Calculated properties

| compound | case | method | remark | Se 3d XPS chemical shift relative to the defect-free host [eV] | initial-state contribution to the Se 3d core-level shift relative to the perfect crystal [eV] | screening contribution to the Se 3d binding-energy shift with respect to the pristine crystal [eV] |
|---|---|---|---|---|---|---|
| zinc selenide | pair made of Al on the Zn site and Li on the Zn site, charge 0, atom: Se with 1 Al at 2.37 Å, 2 Zn at 2.46 Å and 1 Li at 2.51 Å, 2.4 Å from the defect | r²SCAN ΔSCF | such values missed their lab check, which had only other elements | 0.06 | -0.10 | 0.16 |